Computed values

Sr7Os4O19 (C2/m), at 600 K
functional: DFT-r2SCAN
median mean free path of heat carriers: 6.1 nm
median group velocity of heat-carrying phonons: 2.5 km/s
median relaxation time of heat-carrying phonons: 2.3 ps

WLu$_{6}$O$_{12}$ (R-3, #148)
functional: DFT-r2SCAN
wavenumber of the highest-lying longitudinal polar phonon: 696 cm-1

Heusler Pd$_{2}$MgSb
functional: PBEsol + SOC
bulk resistivity at room temperature: 28 μΩ cm

ThFe4P12 (Im-3), holes
functional: HSE06 + SOC
thermopower at 600 K for a doping level of 1e+18 cm⁻³: 418 uV/K
thermopower at 600 K for a doping level of 1e+19 cm⁻³: 228 uV/K
thermopower at 600 K for a doping level of 1e+20 cm⁻³: 83 uV/K

Tl$_{2}$SiS$_{3}$ (P-1, #2)
functional: r2SCAN+rVV10
average vibrational frequency of the thallium atoms: 42 cm-1
average vibrational frequency of the silicon atoms: 385 cm-1
average vibrational frequency of the sulfur atoms: 225 cm-1

Bi$_{2}$MgSr$_{2}$ (Cmc2$_{1}$, #36)
functional: r2SCAN + SOC
remark: The undoped crystal's own electrons and holes change the coefficient by 10 μV/K or more up to 10¹⁸ per cm³ at 600 K and up to 10¹⁹ at 900 K, and the second set's often at heavier doping and lower temperature too. Those values hang on the gap, and on giving electrons and holes the same relaxation time. r2SCAN usually makes a gap too narrow. HSE06 gives these bands a gap of 0.47 eV
undoped conductivity σ along lattice vector a divided by scattering time τ at room temperature: 5.5e-05 ×10¹⁸ per Ω m s
undoped conductivity σ along lattice vector a divided by scattering time τ at 600 K: 0.032 ×10¹⁸ per Ω m s
undoped conductivity σ along lattice vector a divided by scattering time τ at 900 K: 0.35 ×10¹⁸ per Ω m s
intrinsic electrical conductivity in the b direction divided by the relaxation time at room temperature: 2.1e-05 ×10¹⁸ per Ω m s
intrinsic electrical conductivity in the b direction divided by the relaxation time at 600 K: 0.012 ×10¹⁸ per Ω m s
intrinsic electrical conductivity in the b direction divided by the relaxation time at 900 K: 0.12 ×10¹⁸ per Ω m s

Sr5CaTe6 (C2/m), electrons
functional: HSE06 + SOC
(PF/τ)_max (300 K): 10 ×10¹⁰ W/(m K² s)
(PF/τ)_max (600 K): 27 ×10¹⁰ W/(m K² s)
(PF/τ)_max (900 K): 47 ×10¹⁰ W/(m K² s)

Bi$_{2}$SrO$_{4}$ (I4$_{1}$, #80)
functional: DFT-r2SCAN
max. thickness-shear k²: 2.7 %
highest transverse thin-film piezoelectric coefficient e$_{31}$,f: 0.54 C/m2
max. energy harvesting FoM: 1.7 GPa